| Formula | Space group | Functional | Enthalpy of formation [eV/atom] |
|---|---|---|---|
| Zr₂Ti₃Al | P-62c, no. 190 | DFT-r2SCAN | -0.18 |
| C₂₁H₁₄BrNO | P-1, no. 2 | r²SCAN+rVV10 | 0.01 |
| TaV₅C₄ | C2/m, no. 12 | DFT-r2SCAN | -0.53 |
| Fe₂₅Si₉ | P-3, no. 147 | DFT-r2SCAN | -0.17 |
| TiTa₂Mo | Immm, no. 71 | DFT-r2SCAN | -0.07 |
| Tl₂NiCl₅ | P4/mmm, no. 123 | r²SCAN+U+rVV10 | -0.91 |
| V₃Rh₂Ir | Ima2, no. 46 | DFT-r2SCAN | -0.48 |
| La2Mg3Ni2Ga | Cm | DFT-r2SCAN | -0.33 |
| K2Zn3SnP4 | Cm | DFT-r2SCAN | -0.46 |
| HfTe₄Cl₆ | P-1, no. 2 | r²SCAN+rVV10 | -1.18 |
| MgZnGa₃ | P2₁/m, no. 11 | DFT-r2SCAN | -0.01 |
| C₄H₂Cl₂N₂ | P2₁/c, no. 14 | r²SCAN+rVV10 | -0.04 |
| Ba₈Sr₃CaW₄O₂₄ | P-1, no. 2 | DFT-r2SCAN | -3.01 |
| BiAmRu₂O₇ | Imma, no. 74 | DFT-r2SCAN | -1.70 |
| La₄GeSbN | Cmcm, no. 63 | r²SCAN+rVV10 | -1.18 |
| Sr3Pr2UP6 | C2/m | r²SCAN+rVV10 | -1.43 |